DFT results

Crystal	Symmetry	Case	Theory	Remark	Result
Hg5Se4Te	R3m	-1.5% biaxial strain in the (0001) plane	PET-MAD-S 1.6 (machine-learned potential)	-	strain-induced change in total energy 3.228 meV per atom; average in-plane stress (tensile positive) -1.113 GPa
Ti2FeIr2PdZnGa	#24	-1.2% [100] uniaxial strain	SevenNet-l3i5 (machine-learned potential)	doubtful: it relaxed to a cell whose proportions differ from the given one's by over 8%	strain-induced change in total energy 0.273 meV per atom; uniaxial normal stress (compression negative) -0.596 GPa
SnGe$_4$Si$_7$	Cm, monoclinic	-3% (010) biaxial strain	DFT-r2SCAN	-	strain-induced change in total energy 25.43 meV per atom; average in-plane stress (tensile positive) -6.224 GPa
Hg4ZnSeTe4	I-4m2	+2% biaxial strain in the (001) plane	Stillinger-Weber (force field)	-	strain-induced change in total energy 4.289 meV per atom; average in-plane stress (tensile positive) 1.076 GPa
U$_2$TlSe$_6$ (uranium thallium selenide)	Immm, orthorhombic	+2.4% (001) biaxial strain	CHGNet 0.3.0 (machine-learned potential)	doubtful: it relaxed to a cell whose proportions differ from the given one's by over 8%	strain-induced change in total energy 2.271 meV per atom; average in-plane stress (tensile positive) 0.647 GPa
MgLa2NiIn	P4/mmm	+4.5% shear strain between [110] and [001]	PET-OMat-S (machine-learned potential)	-	strain-induced change in total energy 3.049 meV per atom; shear stress component 0.761 GPa
MgAl$_2$GeO$_6$	P$\bar{3}$m1, trigonal	-2.4% (0001) biaxial strain, out-of-plane dimension fixed	r2SCAN+D3(BJ)	-	strain-induced change in total energy 19.12 meV per atom; average in-plane stress (tensile positive) -12.40 GPa
ordered KFeAl$_{0.5}$Ga$_{0.5}$H$_6$	C2, monoclinic	+3% (001) biaxial strain, out-of-plane dimension fixed	DFT-r2SCAN	-	strain-induced change in total energy 5.656 meV per atom; average in-plane stress (tensile positive) 3.016 GPa
In$_4$P$_2$BiSb	Pmm2, orthorhombic	-1.5% strain along the [100] axis, no transverse cell relaxation	PBEsol+D3(BJ)	-	strain-induced change in total energy 1.922 meV per atom; uniaxial normal stress (compression negative) -1.419 GPa
KNi$_2$Sb$_2$P$_2$	Immm, orthorhombic	under +3% shear between [010] and [001]	PET-MAD-S 1.6 (machine-learned potential)	-	strain-induced change in total energy 0.989 meV per atom; shear stress component 0.480 GPa
Sn$_2$GeSe$_6$	-	isolated sheet, +0.5% in-plane biaxial strain	DFT-r2SCAN	-	strain-induced change in total energy 0.512 meV per atom; avg. in-plane σ$_{2D}$ (tension > 0) 0.445 N/m
CuInSn$_2$O$_6$ (copper indium tin oxide)	R3, rhombohedral	uniaxially strained by +2% along [11$\bar{2}$0]	vdW-DF-cx	-	strain-induced change in total energy 2.715 meV per atom; uniaxial normal stress (compression negative) 3.415 GPa